Calculated properties

Sb$_{4}$SiSe$_{4}$S$_{4}$ (Imm2, orthorhombic) by GGA-PBEsol => polycrystalline longitudinal sound velocity 3.165 km/s, speed of sound (shear waves, polycrystal) 1.187 km/s, Debye characteristic temperature from elastic data 134.0 K
In$_{5}$As$_{3}$PSb (P1, triclinic) by GFN1-xTB (tight binding) => polycrystalline longitudinal sound velocity 3.614 km/s, speed of sound (shear waves, polycrystal) 1.598 km/s, Debye characteristic temperature from elastic data 175.1 K
PuSe (Fm-3m) by r²SCAN (remark: doubtful) => polycrystalline longitudinal sound velocity 3.298 km/s, speed of sound (shear waves, polycrystal) 1.938 km/s, Debye characteristic temperature from elastic data 215.4 K
MgPd2Cu (Fm-3m) by MACE-MPA-0 (machine-learned potential) => polycrystalline longitudinal sound velocity 4.358 km/s, speed of sound (shear waves, polycrystal) 2.000 km/s, Debye characteristic temperature from elastic data 273.7 K
NaBa2O6I (Fm-3m) by WC => polycrystalline longitudinal sound velocity 5.182 km/s, speed of sound (shear waves, polycrystal) 3.069 km/s, Debye characteristic temperature from elastic data 413.9 K
Ba$_{2}$Sr$_{6}$Au (Fm$\bar{3}$m, cubic) by PET-OMat-S (machine-learned potential) => polycrystalline longitudinal sound velocity 2.405 km/s, speed of sound (shear waves, polycrystal) 1.304 km/s, Debye characteristic temperature from elastic data 115.2 K
Ba2SrSTeSe (Pm) by GGA-PBEsol => polycrystalline longitudinal sound velocity 3.844 km/s, speed of sound (shear waves, polycrystal) 2.200 km/s, Debye characteristic temperature from elastic data 223.5 K
half-Heusler TiIrAs (F$\bar{4}$3m, cubic) by r²SCAN => polycrystalline longitudinal sound velocity 5.235 km/s, speed of sound (shear waves, polycrystal) 2.619 km/s, Debye characteristic temperature from elastic data 339.1 K
Pu2Pt (Pnma) by GGA-PBEsol => polycrystalline longitudinal sound velocity 2.428 km/s, speed of sound (shear waves, polycrystal) 0.878 km/s, Debye characteristic temperature from elastic data 104.3 K
Nb$_{4}$W$_{2}$SiGe$_{3}$ (Amm2, orthorhombic) by GGA-PBEsol => polycrystalline longitudinal sound velocity 5.894 km/s, speed of sound (shear waves, polycrystal) 3.272 km/s, Debye characteristic temperature from elastic data 433.5 K
BaNiSb (P2$_{1}$3, cubic) by MACE-MPA-0 (machine-learned potential) => polycrystalline longitudinal sound velocity 3.282 km/s, speed of sound (shear waves, polycrystal) 1.537 km/s, Debye characteristic temperature from elastic data 169.8 K
TaV$_{2}$Ir$_{3}$Rh$_{3}$Co$_{3}$ (P$\bar{1}$, triclinic) by GGA-PBEsol => polycrystalline longitudinal sound velocity 6.132 km/s, speed of sound (shear waves, polycrystal) 3.532 km/s, Debye characteristic temperature from elastic data 498.1 K